- AlNi3Te4Br4 (space group P1): rev-vdW-DF2 (remark: doubtful: the cell and its end members may not have kept one structure) mixing enthalpy with respect to C2/m NiTeBr and C2/m AlTeBr 19.58 meV/atom